Calculated properties

r²SCAN run on Ag₂InLa₅ in I4/mcm, no. 140 finished: logarithmic derivative of the magnetic moment with respect to volume = 4.44, B = 40.6 GPa
r²SCAN run on CFe₂Nd₂Si₂ in C2/m, no. 12 (remark: 4f moments left out) finished: logarithmic derivative of the magnetic moment with respect to volume = 1.74, B = 88.0 GPa
r²SCAN run on CrTa4S8 in P63/mmc finished: logarithmic derivative of the magnetic moment with respect to volume = 1.47, B = 81.2 GPa
r2SCAN+U run on CaCuFeLaO₆ in Pc, no. 7 finished: logarithmic derivative of the magnetic moment with respect to volume = 0.46, B = 164 GPa
r²SCAN run on MnPt₂Sn₄ in R3̄m, no. 166 finished: logarithmic derivative of the magnetic moment with respect to volume = 0.57, B = 94.5 GPa
r²SCAN run on Ga₂MnNb in P4/mmm, no. 123 finished: logarithmic derivative of the magnetic moment with respect to volume = 0.66, B = 130 GPa
r²SCAN run on TaNb3Mn8 in P1 finished: logarithmic derivative of the magnetic moment with respect to volume = 2.08, B = 96.1 GPa
r²SCAN run on CoRh₂Sc₄ in R3̄m, no. 166 finished: logarithmic derivative of the magnetic moment with respect to volume = 3.07, B = 102 GPa
r²SCAN run on Ge₂Mn in I4/mcm, no. 140 finished: logarithmic derivative of the magnetic moment with respect to volume = 1.70, B = 87.2 GPa
r²SCAN run on CoRu₃Sc₂ in R3̄m, no. 166 finished: logarithmic derivative of the magnetic moment with respect to volume = 2.02, B = 182 GPa
r²SCAN run on CoFe₂Rh in P4/mmm, no. 123 finished: logarithmic derivative of the magnetic moment with respect to volume = 0.39, B = 203 GPa
r²SCAN run on Co₄Ga₄La₃ in I4̄3m, no. 217 finished: logarithmic derivative of the magnetic moment with respect to volume = 2.93, B = 77.9 GPa
r²SCAN run on MnNb₂Si₂ in C2/m, no. 12 finished: logarithmic derivative of the magnetic moment with respect to volume = 2.24, B = 181 GPa
r²SCAN run on Al₂Ti₃Zn₂ in Cmmm, no. 65 finished: logarithmic derivative of the magnetic moment with respect to volume = 2.51, B = 118 GPa
r²SCAN run on AuCr₂Pd₆ in Fmmm, no. 69 finished: logarithmic derivative of the magnetic moment with respect to volume = 0.67, B = 164 GPa
r²SCAN run on CuLa₂Ni₃ in Fmmm, no. 69 finished: logarithmic derivative of the magnetic moment with respect to volume = 2.23, B = 85.0 GPa
r²SCAN run on MnTa4C2S4 in P2/m finished: logarithmic derivative of the magnetic moment with respect to volume = 0.32, B = 121 GPa
r²SCAN run on Mn₂RuSi in F4̄3m, no. 216 finished: logarithmic derivative of the magnetic moment with respect to volume = 1.49, B = 149 GPa
r²SCAN run on Pd₈Rh in I4/mmm, no. 139 finished: logarithmic derivative of the magnetic moment with respect to volume = 0.33, B = 189 GPa
r²SCAN run on Ag2InF6 in P21/c finished: logarithmic derivative of the magnetic moment with respect to volume = -0.06, B = 22.8 GPa
r²SCAN run on Sc7Zr2 in Cmcm finished: logarithmic derivative of the magnetic moment with respect to volume = 0.90, B = 64.0 GPa
r2SCAN+rVV10 run on Bi₃Sr₅ in P6₃/mcm, no. 193 finished: logarithmic derivative of the magnetic moment with respect to volume = -0.15, B = 29.5 GPa
r²SCAN run on AlMg₃Sc₄ in P4/mmm, no. 123 finished: logarithmic derivative of the magnetic moment with respect to volume = 0.83, B = 57.0 GPa
r²SCAN run on Pt₂Ta₃Ti₃ in Pmm2, no. 25 finished: logarithmic derivative of the magnetic moment with respect to volume = 6.56, B = 206 GPa
r²SCAN run on Rh₃Sc₂Sn in P3̄m1, no. 164 finished: logarithmic derivative of the magnetic moment with respect to volume = 6.74, B = 163 GPa
r²SCAN run on EuS₃Zr in Pnma, no. 62 finished: logarithmic derivative of the magnetic moment with respect to volume = 0.07, B = 58.4 GPa
r²SCAN run on Ge₃Ni₄Sc₂Zn in P4̄m2, no. 115 finished: logarithmic derivative of the magnetic moment with respect to volume = 2.84, B = 138 GPa
r²SCAN run on Ba8CuGa2 in C2/m finished: logarithmic derivative of the magnetic moment with respect to volume = 1.39, B = 13.1 GPa
r2SCAN+rVV10 run on Y5CoSb2 in Pnma finished: logarithmic derivative of the magnetic moment with respect to volume = 2.29, B = 64.0 GPa
r²SCAN run on Fe₂NiPd in P4/mmm, no. 123 finished: logarithmic derivative of the magnetic moment with respect to volume = 0.46, B = 183 GPa
r²SCAN run on Co₂CrTi₃ in Cmmm, no. 65 finished: logarithmic derivative of the magnetic moment with respect to volume = 3.27, B = 133 GPa
r²SCAN run on Sc9In2Al in P4/mmm finished: logarithmic derivative of the magnetic moment with respect to volume = 0.28, B = 65.7 GPa